Simulation summary

Within DD-PBE0 on HSE06 geometries, the (P$_\text{Si}$ + F$_\text{O}$) complex in zircon (ZrSiO$_4$) (charge -1, spin 1/2, about C1 symmetry, nucleus: Si with 4 O at 1.60 to 1.63 Å, 3.65 Å from the atom with the most spin) (remark: this charge is never the stable one) is found to have a spin density integrated over the atom's Voronoi cell of 0.004 electrons.

Within DD-PBE0 on HSE06 geometries, C on Si's site next to C on Si's site in 3C-SiC [F-43m] (3C polytype, charge +1, spin 1/2, about Cs symmetry, nucleus: Si with 4 C at 1.87 to 1.90 Å, 1.9 Å from the atom with the most spin, mean of 2 alike) is found to have a spin density integrated over the atom's Voronoi cell of 0.009 electrons.

Within HSE06, an Ir$_\text{Hf}$ center in m-HfO$_2$ (charge 0, spin 1/2, about C1 symmetry, nucleus: Hf with 7 O at 2.05 to 2.29 Å, 3.35 Å from the atom with the most spin) is found to have a spin density integrated over the atom's Voronoi cell of 0.001 electrons.

Within HSE06, the (Fe$_\text{i}$ + Au$_\text{Si}$) complex in Si (charge +1, spin 1, about Cs symmetry, nucleus: Si with 4 Si at 2.35 to 2.41 Å and 1 Fe at 2.66 Å, 2.66 Å from the atom with the most spin) (remark: may be spin-contaminated) is found to have a spin density integrated over the atom's Voronoi cell of 0.009 electrons, an atomic s spin population ρ$_s$ (PAW sphere) of 0.001 electrons and a N$_p$↑ − N$_p$↓ in the atom's PAW sphere of 0.005 electrons.

The (Sn$_\text{Ga}$ + C$_\text{O}$) complex in β-Ga$_2$O$_3$ [C2/m] (charge 0, spin 1/2, on the Ga site with 6 O at a mean 2.00 Å and the O site with 3 Ga at a mean 1.87 Å, about Cs symmetry, nucleus: Sn with 1 C at 2.01 Å and 5 O at 2.05 to 2.18 Å, part of the defect, 2.01 Å from the atom with the most spin) was studied in DD-PBE0 on HSE06 geometries (remark: this charge is never the stable one), where its spin density integrated over the atom's Voronoi cell equals 0.008 electrons.

The (Y$_\text{Hf}$ + La$_\text{Zr}$) complex in HfZrO$_4$ [Pc] (polar orthorhombic phase, Hf and Zr in alternate (001) planes, charge -1, spin 1/2, about C1 symmetry, nucleus: Hf with 7 O at 2.01 to 2.34 Å, 2.06 Å from the atom with the most spin) was studied in PBEsol on HSE06 geometries (remark: this charge is never the stable one), where its spin density integrated over the atom's Voronoi cell equals -0.007 electrons.

Within PBEsol on HSE06 geometries, the (V$_\text{As}$ + Ga$_\text{As}$) complex in GaAs (charge 0, spin 1/2, about C1 symmetry, nucleus: Ga with 4 Ga at 2.41 to 2.58 Å, part of the defect and with the most spin) is found to have a spin density integrated over the atom's Voronoi cell of 0.191 electrons.

Within PBEsol on HSE06 geometries, a Fe$_\text{B}$ center in c-BN (charge 0, spin 5/2, about Td symmetry, nucleus: Fe with 4 N at 1.81 Å, part of the defect and with the most spin) is found to have a spin density integrated over the atom's Voronoi cell of 3.622 electrons.

Within r2SCAN on HSE06 geometries, the (V$_\text{P}$ + N$_\text{P}$) complex in GaP (charge 0, spin 1/2, about C1 symmetry, nucleus: P with 4 Ga at 2.35 to 2.38 Å, 6.16 Å from the atom with the most spin) (remark: this charge is never the stable one) is found to have a spin density integrated over the atom's Voronoi cell of 0.027 electrons.

Within r2SCAN on HSE06 geometries, the (Sn$_\text{Si}$ + S$_\text{O}$) complex in quartz (SiO$_2$) [P3$_2$21] (charge -1, spin 1/2, about C1 symmetry, nucleus: Sn with 3 O at 1.98 to 2.01 Å and 1 S at 2.49 Å, part of the defect and with the most spin) is found to have a spin density integrated over the atom's Voronoi cell of 0.393 electrons.

The (Zn$_\text{Ga}$ + Mn$_\text{Ga}$) complex in GaN (charge -1, spin 2, about Cs symmetry, nucleus: Mn with 4 N at 1.89 to 2.01 Å, part of the defect and with the most spin) was studied in PBEsol on HSE06 geometries, where its spin density integrated over the atom's Voronoi cell equals 3.554 electrons.

A Tc$_\text{Si}$ center in β-Si$_3$N$_4$ (charge +1, spin 1, about Cs symmetry, nucleus: Si with 4 N at 1.72 to 1.76 Å, 3.23 Å from the atom with the most spin, mean of 2 alike) was studied in PBEsol on HSE06 geometries, where its spin density integrated over the atom's Voronoi cell equals 0.014 electrons.